Computed values

formula & space group & theory & result \\
\hline
CaTiF$_{6}$ & R-3m, No. 166 & HSE06+BSE & binding energy of the lowest direct exciton 3.046 eV; energy of the lowest bright exciton 4.293 eV; refractive index at 589 nm with excitons 1.648 \\
C$_{6}$H$_{7}$NO$_{3}$ & P2$_{1}$/m, No. 11 & HSE06+BSE & binding energy of the lowest direct exciton 2.554 eV \\